[r2SCAN-D4//ωB97X-D3(BJ)] gas-phase bond fission of CuCl(OH2) yielding Cu(OH2) + Cl (remark: not checked against measurements): bond dissociation energy at 0 K = 4.78 eV
[ωB97M-V//ωB97X-D3(BJ)] gas-phase bond fission of BCl2(PH3) yielding BCl(PH3) + Cl (remark: not checked against measurements; a ground state's spin is unsure; a ligand is only loosely held, with no true bond): bond dissociation energy at 0 K = 4.20 eV
[PBE0-D3(BJ)//ωB97X-D3(BJ)] gas-phase bond fission of OBr2 yielding BrO + Br (remark: not checked against measurements): bond dissociation energy at 0 K = 1.20 eV
[r2SCAN-D4//ωB97X-D3(BJ)] gas-phase dissociation RhCp(CO)(OH2) → RhCp(OH2) + CO (remark: not checked against measurements): bond dissociation energy at 0 K = 2.48 eV
[r2SCAN-D4//ωB97X-D3(BJ)] gas-phase dissociation Al(allyl)3 → Al(allyl)2 + allyl (remark: not checked against measurements): bond dissociation energy at 0 K = 2.32 eV
[ωB97M-V//ωB97X-D3(BJ)] the gas-phase dissociation ZrCl3(NCO) → ZrCl2(NCO) + Cl (remark: not checked against measurements): bond dissociation energy at 0 K = 4.91 eV
[ωB97M-V//ωB97X-D3(BJ)] gas-phase dissociation ZnMe(StBu) → Zn(StBu) + CH3 (remark: not checked against measurements): bond dissociation energy at 0 K = 3.15 eV
[ωB97M-V//ωB97X-D3(BJ)] the gas-phase dissociation AlH3(PH3) → AlH3 + PH3 (remark: not checked against measurements): bond dissociation energy at 0 K = 0.52 eV
[B2GP-PLYP-D3(BJ)//ωB97X-D3(BJ)] the gas-phase dissociation CF2ClI → CFClI + F (remark: not checked against measurements): bond dissociation energy at 0 K = 4.69 eV
[PBE0-D3(BJ)//ωB97X-D3(BJ)] gas-phase dissociation AlH2(hmds) → AlH2 + hmds, hmds: bis(trimethylsilyl)amido (remark: not checked against measurements): bond dissociation energy at 0 K = 4.58 eV
[r2SCAN-D4//ωB97X-D3(BJ)] gas-phase bond fission of SiBr3I yielding SiBr2I + Br (remark: not checked against measurements): bond dissociation energy at 0 K = 3.58 eV
[B2GP-PLYP-D3(BJ)//ωB97X-D3(BJ)] the gas-phase dissociation HfCp2F2 → HfCpF2 + Cp (remark: not checked against measurements): bond dissociation energy at 0 K = 4.15 eV
[B2GP-PLYP-D3(BJ)//ωB97X-D3(BJ)] the gas-phase dissociation Ru(CO)3(CNMe) → Ru(CO)3 + CNMe, CNMe: methyl isocyanide (remark: not checked against measurements): bond dissociation energy at 0 K = 2.15 eV
[ωB97M-V//ωB97X-D3(BJ)] gas-phase dissociation SiH2(NMe3) → SiH2 + NMe3 (remark: not checked against measurements): bond dissociation energy at 0 K = 1.36 eV
[r2SCAN-D4//ωB97X-D3(BJ)] gas-phase dissociation AlCpCl2 → AlCl2 + Cp (remark: not checked against measurements): bond dissociation energy at 0 K = 3.24 eV
[r2SCAN-D4//ωB97X-D3(BJ)] gas-phase bond fission of SnHCl yielding SnH + Cl (remark: not checked against measurements): bond dissociation energy at 0 K = 3.88 eV
[PBE0-D3(BJ)//ωB97X-D3(BJ)] reaction Mo(CO)(PF3)(g) → Mo(CO)(g) + PF3(g) (remark: not checked against measurements; a ground state's spin is unsure): bond dissociation energy at 0 K = 1.56 eV
[ωB97M-V//ωB97X-D3(BJ)] the gas-phase dissociation POBr2 → POBr + Br (remark: not checked against measurements): bond dissociation energy at 0 K = 0.94 eV
[PBE0-D3(BJ)//ωB97X-D3(BJ)] gas-phase bond fission of NbO2Cl yielding NbO2 + Cl (remark: not checked against measurements): bond dissociation energy at 0 K = 4.66 eV
[CCSD(T)//ωB97X-D3(BJ)] gas-phase bond fission of GeH2F2 yielding GeH2F + F (remark: not checked against measurements): bond dissociation energy at 0 K = 5.60 eV
[PBE0-D3(BJ)//ωB97X-D3(BJ)] the gas-phase dissociation dmp → (CH3)2NCH2CHCH2 + H, parent molecule: 3-dimethylaminopropyl radical (remark: not checked against measurements): bond dissociation energy at 0 K = 1.50 eV
[B2GP-PLYP-D3(BJ)//ωB97X-D3(BJ)] gas-phase dissociation SnMe(OH)2 → Sn(OH)2 + CH3 (remark: not checked against measurements): bond dissociation energy at 0 K = 0.68 eV
[ωB97M-V//ωB97X-D3(BJ)] gas-phase dissociation TiEtCl3 → TiEtCl2 + Cl (remark: not checked against measurements): bond dissociation energy at 0 K = 4.07 eV
[ωB97M-V//ωB97X-D3(BJ)] gas-phase dissociation Cr(acac) → Cr + acac, acac: acetylacetonato (remark: not checked against measurements): bond dissociation energy at 0 K = 3.49 eV
[ωB97M-V//ωB97X-D3(BJ)] gas-phase bond fission of CHF2CF2CHF2 yielding CHF2CF2CF2 + H, parent molecule: 1,1,2,2,3,3-hexafluoropropane (remark: not checked against measurements): bond dissociation energy at 0 K = 4.35 eV
[CCSD(T)//ωB97X-D3(BJ)] reaction C2H5Br(g) → CH2Br(g) + CH3(g), parent molecule: bromoethane (remark: not checked against measurements): bond dissociation energy at 0 K = 3.80 eV
[CCSD(T)//ωB97X-D3(BJ)] the gas-phase dissociation SO2Cl → SO2 + Cl (remark: not checked against measurements): bond dissociation energy at 0 K = 0.33 eV
[ωB97M-V//ωB97X-D3(BJ)] gas-phase dissociation RhCp(CO)(NMe3) → RhCp(NMe3) + CO (remark: not checked against measurements): bond dissociation energy at 0 K = 2.01 eV
[CCSD(T)//ωB97X-D3(BJ)] gas-phase dissociation MeNH2 → CH3 + NH2, parent molecule: methylamine (remark: not checked against measurements): bond dissociation energy at 0 K = 3.52 eV
[B2GP-PLYP-D3(BJ)//ωB97X-D3(BJ)] reaction MoO2Cl2(OH2)(g) → MoO2Cl2(g) + H2O(g) (remark: not checked against measurements): bond dissociation energy at 0 K = 0.36 eV
[r2SCAN-D4//ωB97X-D3(BJ)] reaction Te(SiH3)Cl(g) → TeCl(g) + SiH3(g) (remark: not checked against measurements): bond dissociation energy at 0 K = 2.38 eV
[PBE0-D3(BJ)//ωB97X-D3(BJ)] gas-phase dissociation AlHPh → AlH + Ph (remark: not checked against measurements): bond dissociation energy at 0 K = 2.48 eV